DFT results

| Compound | Symmetry | System | Method | VBM depth below vacuum [eV] |
|---|---|---|---|---|
| In2GaSb3 | I-4m2 | (100) face, 9.0 Å film | r2SCAN+D4 | 4.72 |